Simulation summary

Task: estimate the PBEsol + harmonic transition-state theory on rescaled r2SCAN geometries and vibrations result for diffusion of interstitial B in CoSi (space group P213) (remark: not checked against measurements; most of the impurity would be trapped at vacancies, so a measured diffusivity would be lower).
Answer: log10 of the diffusivity in m²/s (100 °C) -27.2, log10 of the diffusivity in m²/s (400 °C) -17.6, log10 of the diffusivity in m²/s (800 °C) -13.2, activation energy of diffusion (Arrhenius slope at 400 °C) 1.60 eV and log10 of the diffusion prefactor D0 in m²/s (400 °C) -5.7

Task: estimate the r2SCAN+rVV10 + harmonic transition-state theory on rescaled r2SCAN geometries and vibrations result for diffusion of interstitial P in TiN (space group Fm-3m) (at the energy minimum P displaces one N atom and sits on its lattice site) (remark: not checked against measurements; the small cell strains the interstitial, raising its energy; the small cell strains the saddle, raising its energy; a lower path may have been missed; most of the impurity would be trapped at vacancies, so a measured diffusivity would be lower).
Answer: log10 of the diffusivity in m²/s (100 °C) -31.4, log10 of the diffusivity in m²/s (400 °C) -20.4, log10 of the diffusivity in m²/s (800 °C) -15.3, activation energy of diffusion (Arrhenius slope at 400 °C) 1.83 eV and log10 of the diffusion prefactor D0 in m²/s (400 °C) -6.7

Q: What does RPBE + harmonic transition-state theory on rescaled r2SCAN geometries and vibrations give for He migration by the interstitial mechanism in RhAl (space group Pm-3m) (remark: not checked against measurements; most of the impurity would be trapped at vacancies, so a measured diffusivity would be lower)?
A: The log10 of the diffusivity in m²/s (100 °C) is -11.4, the log10 of the diffusivity in m²/s (400 °C) is -9.0, the log10 of the diffusivity in m²/s (800 °C) is -8.0, the activation energy of diffusion (Arrhenius slope at 400 °C) is 0.39 eV and the log10 of the diffusion prefactor D0 in m²/s (400 °C) is -6.1.

Q: What does r2SCAN+rVV10 + harmonic transition-state theory on rescaled r2SCAN geometries and vibrations give for diffusion of interstitial H in Ti3SiC2 (space group P63/mmc) (along [001], the slowest diffusion direction, tunneling neglected) (remark: not checked against measurements)?
A: The log10 of the diffusivity in m²/s (100 °C) is -24.5, the log10 of the diffusivity in m²/s (400 °C) is -16.0, the log10 of the diffusivity in m²/s (800 °C) is -12.3, the activation energy of diffusion (Arrhenius slope at 400 °C) is 1.38 eV and the log10 of the diffusion prefactor D0 in m²/s (400 °C) is -5.7.

Q: What does r2SCAN+rVV10 + harmonic transition-state theory on rescaled r2SCAN geometries and vibrations give for diffusion of interstitial Ar in Ru2Al3 (space group I4/mmm) (along [001], the slowest diffusion direction) (remark: not checked against measurements; the small cell strains the interstitial, raising its energy; the small cell strains the saddle, raising its energy; a lower path may have been missed; most of the impurity would be trapped at vacancies, so a measured diffusivity would be lower)?
A: The log10 of the diffusivity in m²/s (100 °C) is -32.3, the log10 of the diffusivity in m²/s (400 °C) is -20.5, the log10 of the diffusivity in m²/s (800 °C) is -15.1, the activation energy of diffusion (Arrhenius slope at 400 °C) is 1.94 eV and the log10 of the diffusion prefactor D0 in m²/s (400 °C) is -6.0.

Task: estimate the RPBE + harmonic transition-state theory on rescaled r2SCAN geometries and vibrations result for diffusion of interstitial S in TiAlN2 (space group I41/amd) (direction of highest diffusivity, parallel to the (001) plane, at equilibrium S replaces one N and pushes it off its site) (remark: not checked against measurements; the small cell strains the interstitial, raising its energy; the small cell strains the saddle, raising its energy; one saddle of the network is mostly a move of host atoms, with an assumed prefactor; a lower path may have been missed; most of the impurity would be trapped at vacancies, so a measured diffusivity would be lower).
Answer: log10 of the diffusivity in m²/s (100 °C) -50.2, log10 of the diffusivity in m²/s (400 °C) -31.0, log10 of the diffusivity in m²/s (800 °C) -22.0, activation energy of diffusion (Arrhenius slope at 400 °C) 3.21 eV and log10 of the diffusion prefactor D0 in m²/s (400 °C) -7.0

Q: What does r2SCAN+rVV10 + harmonic transition-state theory on rescaled r2SCAN geometries and vibrations give for He migration by the interstitial mechanism in WSi2 (space group I4/mmm) (in the slowest direction, along [001]) (remark: not checked against measurements; most of the impurity would be trapped at vacancies, so a measured diffusivity would be lower)?
A: The log10 of the diffusivity in m²/s (100 °C) is -25.2, the log10 of the diffusivity in m²/s (400 °C) is -16.3, the log10 of the diffusivity in m²/s (800 °C) is -12.2, the activation energy of diffusion (Arrhenius slope at 400 °C) is 1.47 eV and the log10 of the diffusion prefactor D0 in m²/s (400 °C) is -5.3.

Q: What does RPBE + harmonic transition-state theory on rescaled r2SCAN geometries and vibrations give for an added bromine atom in amorphous Ta2N (averaged over cells, tunneling neglected) (remark: not checked against measurements; a cell of the glass isn't fully settled; the settled glass's own saddles weren't calculated, which makes the barrier unsure; a most stable site has a host atom moved to another place, and a lower one may have been missed; mostly host atoms move at a saddle, so the prefactor is poor; an unconverged hop may be higher; a site's energy may be too low, if the glass itself settled; for H in metallic glasses such barriers are mostly above the measured ones; a learned potential made the glass; may be off by several orders of magnitude)?
A: The log10 of the diffusivity in m²/s (25 °C) is -73.1, the log10 of the diffusivity in m²/s (100 °C) is -59.9 and the log10 of the diffusivity in m²/s (400 °C) is -36.3.

Task: estimate the PBEsol + harmonic transition-state theory on rescaled r2SCAN geometries and vibrations result for diffusion of interstitial Cl in HfB2 (space group P6/mmm) (slowest axis, ∥ (001) plane) (remark: not checked against measurements; most of the impurity would be trapped at vacancies, so a measured diffusivity would be lower).
Answer: log10 of the diffusivity in m²/s (100 °C) -20.3, log10 of the diffusivity in m²/s (400 °C) -14.4, log10 of the diffusivity in m²/s (800 °C) -11.7, activation energy of diffusion (Arrhenius slope at 400 °C) 0.98 eV and log10 of the diffusion prefactor D0 in m²/s (400 °C) -7.1

Q: What does r2SCAN+rVV10 + harmonic transition-state theory on rescaled r2SCAN geometries and vibrations give for diffusion of interstitial B in ScAl (space group Pm-3m) (remark: not checked against measurements; the whole cell distorts at a saddle, so it may depend much on the cell's size)?
A: The log10 of the diffusivity in m²/s (100 °C) is -16.0, the log10 of the diffusivity in m²/s (400 °C) is -11.7, the log10 of the diffusivity in m²/s (800 °C) is -9.7, the activation energy of diffusion (Arrhenius slope at 400 °C) is 0.71 eV and the log10 of the diffusion prefactor D0 in m²/s (400 °C) is -6.4.

Task: estimate the r2SCAN + harmonic transition-state theory result for diffusion of interstitial Ar in Ni2Si (space group Pnma) (ground state Ar_Si with the Si atom pushed out, slow axis [001]) (remark: not checked against measurements; the whole cell distorts with the interstitial, so it may depend much on the cell's size; the small cell strains the interstitial, raising its energy; the small cell strains the saddle, raising its energy; one hop wasn't confirmed by a DFT saddle, so a barrier may be higher; a lower path may have been missed; most of the impurity would be trapped at vacancies, so a measured diffusivity would be lower; reaching this path from the most stable site may cost more).
Answer: log10 of the diffusivity in m²/s (100 °C) -21.4, log10 of the diffusivity in m²/s (400 °C) -15.0, log10 of the diffusivity in m²/s (800 °C) -12.1, activation energy of diffusion (Arrhenius slope at 400 °C) 1.05 eV and log10 of the diffusion prefactor D0 in m²/s (400 °C) -7.2

Q: What does r2SCAN + harmonic transition-state theory give for an added oxygen atom in amorphous Ni60Nb40 (averaged over cells, tunneling neglected) (remark: not checked against measurements; an unconverged hop may be higher; a most stable site has a host atom moved to another place, and a lower one may have been missed; for H in metallic glasses such barriers are mostly above the measured ones; a learned potential made the glass; may be off by several orders of magnitude)?
A: The log10 of the diffusivity in m²/s (25 °C) is -35.2, the log10 of the diffusivity in m²/s (100 °C) is -29.4 and the log10 of the diffusivity in m²/s (400 °C) is -19.3.

Task: estimate the r2SCAN+rVV10 + harmonic transition-state theory on rescaled r2SCAN geometries and vibrations result for diffusion of interstitial F in Ti2CN (space group I41/amd) (F on the N site with that atom kicked out in the ground state, along the fastest diffusion direction, [001]) (remark: not checked against measurements; the lowest interstitial has a host atom off its site, which may take a high barrier to reach; in the undisturbed crystal it would dissolve less, bind to vacancies much more strongly and perhaps move faster; most of the impurity would be trapped at vacancies, so a measured diffusivity would be lower; reaching this path from the most stable site may cost more).
Answer: log10 of the diffusivity in m²/s (100 °C) -35.7, log10 of the diffusivity in m²/s (400 °C) -23.1, log10 of the diffusivity in m²/s (800 °C) -17.2, activation energy of diffusion (Arrhenius slope at 400 °C) 2.10 eV and log10 of the diffusion prefactor D0 in m²/s (400 °C) -7.3

Task: estimate the r2SCAN+rVV10 + harmonic transition-state theory on rescaled r2SCAN geometries and vibrations result for diffusion of interstitial I in TiAl3 (space group I4/mmm) (resting configuration: I on an Al site, Al pushed out, direction of fastest diffusion, weak anisotropy) (remark: not checked against measurements; the lowest interstitial has a host atom off its site, which may take a high barrier to reach; a lower, broken-up form of the interstitial isn't counted; the small cell strains the saddle, raising its energy; one saddle of the network is mostly a move of host atoms, with an assumed prefactor; a lower path may have been missed; most of the impurity would be trapped at vacancies, so a measured diffusivity would be lower; reaching this path from the most stable site may cost more).
Answer: log10 of the diffusivity in m²/s (100 °C) -38.7, log10 of the diffusivity in m²/s (400 °C) -24.5, log10 of the diffusivity in m²/s (800 °C) -18.0, activation energy of diffusion (Arrhenius slope at 400 °C) 2.35 eV and log10 of the diffusion prefactor D0 in m²/s (400 °C) -6.9

Task: estimate the r2SCAN+rVV10 + harmonic transition-state theory on rescaled r2SCAN geometries and vibrations result for diffusion of interstitial F in Ti2AlC (space group P63/mmc) (along [001], the slowest diffusion direction) (remark: not checked against measurements; one saddle of the network is mostly a move of host atoms, with an assumed prefactor).
Answer: log10 of the diffusivity in m²/s (100 °C) -76.3, log10 of the diffusivity in m²/s (400 °C) -44.7, log10 of the diffusivity in m²/s (800 °C) -30.0, activation energy of diffusion (Arrhenius slope at 400 °C) 5.24 eV and log10 of the diffusion prefactor D0 in m²/s (400 °C) -5.4

Task: estimate the RPBE + harmonic transition-state theory on rescaled r2SCAN geometries and vibrations result for diffusion of interstitial He in NbAl3 (space group I4/mmm) (along [001], the slowest diffusion direction) (remark: not checked against measurements; one hop wasn't confirmed by a DFT saddle, so a barrier may be higher; most of the impurity would be trapped at vacancies, so a measured diffusivity would be lower).
Answer: log10 of the diffusivity in m²/s (100 °C) -22.1, log10 of the diffusivity in m²/s (400 °C) -14.6, log10 of the diffusivity in m²/s (800 °C) -11.2, activation energy of diffusion (Arrhenius slope at 400 °C) 1.24 eV and log10 of the diffusion prefactor D0 in m²/s (400 °C) -5.4